r2SCAN + T-matrix and Boltzmann transport gives the point defect Li_C in 3C-silicon carbide (F-43m, cubic) (net charge +1, 2 unpaired e⁻, Li relaxes off-site to a V-Li_i-like complex, 1E20 defects/cc, no scattering by free electrons or holes) (remark: this method missed its lab check on dopants that give free carriers; leaves out scattering by the defect's spin or reorientation; may not be converged in the phonon mesh; rough, as a distortion around the defect is nearly unstable) a LTC at room temperature with the defect modelled solely by its mass difference ΔM of 498 W m-1 K-1.